Computed values

Formula & Space group & System & Functional & Remark & Result \\
\hline
amorphous Ga-Zn oxide (Ga:Zn = 1:5) & - & Zn atom (bonded to 4 O; to 3 O without the defect; 2.67 Å from the defect) at interstitial H (charge -1; as a hydroxyl; nearest metals Zn at 2.4 Å, Ga at 2.4 Å, Zn at 2.5 Å, Zn at 2.7 Å and Zn at 2.7 Å) & LAK on r2SCAN geometries & such values missed their lab check; a learned potential made the glass; metals trap two of the electrons, and in HSE06 such forms are almost never as stable as charge +1; includes a lasting rearrangement of the glass & ⁶⁷Zn quadrupolar coupling constant C_Q 19.7 MHz \\
alpha-cristobalite SiO2 (101) surface carrying 4.9 × 10¹⁴ single silanols/cm² & - & band of the antisymmetric N-C stretch of CH3 bonded to N (mixed with the rock of CH3 bonded to N; one mode per cell) at the reacting site after the step O-Hf(C5H5)(NMe2)2* → O-HfH(C5H5)(NMe2)* + MeN=CH2 (earlier: HfCp(NMe2)3 binds at O-H and loses NMe2 as HNMe2), simulation cell of 1.6 nm² & rev-vdW-DF2 & the product may have lower forms & average interatomic distance in the bonds that stretch 1.455 Å \\
monoclinic HfO2 & P21/c & C on O's site next to W on Hf's site, charge -2, spin 1, on the O site with 4 Hf at a mean 2.20 Å, about C1 symmetry, nucleus: W with 1 C at 2.04 Å and 6 O at 2.07 to 2.23 Å, part of the defect and with the most spin & PBEsol on HSE06 geometries & transition-metal guests' couplings missed their lab check; much of the isotropic part may be the PAW potential's error; the PAW potential made test molecules' isotropic parts too large; the orbital term is left out, and may be large; the isotropic part lacks core polarization & ¹⁸³W Fermi contact coupling a_iso -92.2 MHz \\
BN & F-43m & vanadium (V, which isn't a vacancy) on B's site, charge -1, spin 3/2, about C3v symmetry, nucleus: N with 3 B at 1.50 Å and 1 V at 1.85 Å, 1.85 Å from the atom with the most spin & PBEsol on HSE06 geometries & - & ¹⁴N Fermi contact hyperfine constant -0.73 MHz; ¹⁴N dipolar HFCC A_dip (A∥ = A_iso + 2A_dip) 0.58 MHz; e²Qq/h (¹⁴N) -2.86 MHz; site spin magnetisation (Voronoi-cell integration) 0.054 electrons \\